Calculated properties

Compound & Symmetry & Method & Result \\
\hline
TiRh4Zn2In & P4/mmm & r²SCAN & C$_{11}$ 318 GPa; C$_{12}$ 114 GPa; C$_{13}$ 157 GPa; C$_{33}$ 271 GPa; C$_{44}$ 103 GPa; C$_{66}$ 72.3 GPa \\
Al$_{2}$PZr$_{6}$ & P-62m & r²SCAN & C$_{11}$ 196 GPa; C$_{12}$ 61.9 GPa; C$_{13}$ 100 GPa; C$_{33}$ 157 GPa; C$_{44}$ 78.8 GPa \\
AlInSr & Ima2 & r²SCAN & C$_{44}$ 32.1 GPa; C$_{55}$ 31.5 GPa; C$_{66}$ 38.7 GPa \\
F$_{6}$MgO$_{2}$V$_{2}$ & P1 & r2SCAN+U & C$_{11}$ 67.8 GPa; C$_{12}$ 20.7 GPa; C$_{13}$ 22.0 GPa; C$_{22}$ 93.5 GPa; C$_{23}$ 19.8 GPa; C$_{33}$ 54.0 GPa \\
Fe$_{3}$GeSn$_{2}$ & P6/mmm & r²SCAN & C$_{11}$ 190 GPa; C$_{12}$ 90.3 GPa; C$_{13}$ 42.1 GPa; C$_{33}$ 197 GPa; C$_{44}$ 46.9 GPa \\
Mg4MnSe5 & I-4 & r2SCAN+rVV10 & C$_{11}$ 69.5 GPa; C$_{12}$ 40.2 GPa; C$_{13}$ 45.6 GPa; C$_{33}$ 64.0 GPa; C$_{44}$ 24.4 GPa; C$_{66}$ 18.9 GPa \\
AlCa$_{2}$F$_{7}$ & Pnma & r²SCAN & C$_{11}$ 139 GPa; C$_{12}$ 25.4 GPa; C$_{13}$ 45.9 GPa; C$_{22}$ 175 GPa; C$_{23}$ 43.4 GPa; C$_{33}$ 166 GPa \\
BaO$_{8}$P$_{2}$V & C2/m & r2SCAN+U & C$_{44}$ 48.8 GPa; C$_{55}$ 42.0 GPa; C$_{66}$ 52.2 GPa; C$_{15}$ -19.7 GPa; C$_{25}$ -14.0 GPa; C$_{35}$ -8.8 GPa \\
Fe$_{2}$Ni$_{7}$Y$_{3}$ & R-3m & r²SCAN & C$_{11}$ 213 GPa; C$_{12}$ 85.6 GPa; C$_{13}$ 87.5 GPa; C$_{33}$ 245 GPa; C$_{44}$ 56.8 GPa; C$_{14}$ 10.0 GPa \\
CrO$_{7}$RuY$_{2}$ & Imma & r2SCAN+U & C$_{44}$ 99.9 GPa; C$_{55}$ 112 GPa; C$_{66}$ 102 GPa \\
VRhIrZn & Pmm2 & r²SCAN & C$_{44}$ 122 GPa; C$_{55}$ 133 GPa; C$_{66}$ 123 GPa \\
SrHfZn4 & P6/mmm & r²SCAN & C$_{11}$ 165 GPa; C$_{12}$ 43.4 GPa; C$_{13}$ 23.9 GPa; C$_{33}$ 112 GPa; C$_{44}$ 28.4 GPa \\
MnS$_{4}$Ta & Pmn2$_{1}$ & r2SCAN+rVV10 & C$_{11}$ 154 GPa; C$_{12}$ 21.1 GPa; C$_{13}$ 11.7 GPa; C$_{22}$ 140 GPa; C$_{23}$ 12.5 GPa; C$_{33}$ 42.3 GPa \\
GdNi$_{5}$ & P6/mmm & r²SCAN & C$_{11}$ 253 GPa; C$_{12}$ 118 GPa; C$_{13}$ 101 GPa; C$_{33}$ 318 GPa; C$_{44}$ 75.7 GPa \\
Ca$_{2}$RhSn$_{2}$ & C2/m & r²SCAN & C$_{46}$ 2.9 GPa \\
Ta2Cu & I4/mcm & r²SCAN & C$_{11}$ 332 GPa; C$_{12}$ 148 GPa; C$_{13}$ 158 GPa; C$_{33}$ 325 GPa; C$_{44}$ 102 GPa; C$_{66}$ 123 GPa \\
FeNiO$_{12}$V$_{4}$ & C2 & r2SCAN+U & C$_{44}$ 23.7 GPa; C$_{55}$ 33.7 GPa; C$_{66}$ 30.4 GPa; C$_{15}$ -1.6 GPa; C$_{25}$ -6.9 GPa; C$_{35}$ -0.7 GPa \\
RhF$_{3}$ (rhodium(III) fluoride) & R-3c & r²SCAN & C$_{11}$ 109 GPa; C$_{12}$ 26.7 GPa; C$_{13}$ 58.0 GPa; C$_{33}$ 121 GPa; C$_{44}$ 66.9 GPa; C$_{14}$ -30.3 GPa \\
LiEu3SiO4Cl3 & Pmna & r²SCAN & C$_{11}$ 75.2 GPa; C$_{12}$ 31.9 GPa; C$_{13}$ 32.4 GPa; C$_{22}$ 108 GPa; C$_{23}$ 29.7 GPa; C$_{33}$ 74.1 GPa \\
AsCrO$_{5}$Zn & Pnma & r2SCAN+U & C$_{11}$ 73.0 GPa; C$_{12}$ 81.3 GPa; C$_{13}$ 27.6 GPa; C$_{22}$ 167 GPa; C$_{23}$ 93.2 GPa; C$_{33}$ 193 GPa \\
La2GeSe & P4/mmm & r2SCAN+rVV10 & C$_{11}$ 108 GPa; C$_{12}$ 66.6 GPa; C$_{13}$ 20.8 GPa; C$_{33}$ 169 GPa; C$_{44}$ 28.2 GPa; C$_{66}$ 64.6 GPa \\
Ge$_{3}$La$_{2}$O$_{2}$Sc$_{4}$ & I4/mmm & r²SCAN & C$_{11}$ 183 GPa; C$_{12}$ 80.9 GPa; C$_{13}$ 36.7 GPa; C$_{33}$ 149 GPa; C$_{44}$ 50.1 GPa; C$_{66}$ 96.8 GPa \\
Nb$_{2}$Te & C2/m & r²SCAN & C$_{44}$ 63.3 GPa; C$_{55}$ 4.9 GPa; C$_{66}$ 63.8 GPa; C$_{15}$ -21.6 GPa; C$_{25}$ 10.0 GPa; C$_{35}$ -20.8 GPa \\
beta-YDS & C2/m & r²SCAN & C$_{11}$ 311 GPa; C$_{12}$ 91.7 GPa; C$_{13}$ 111 GPa; C$_{22}$ 202 GPa; C$_{23}$ 123 GPa; C$_{33}$ 204 GPa \\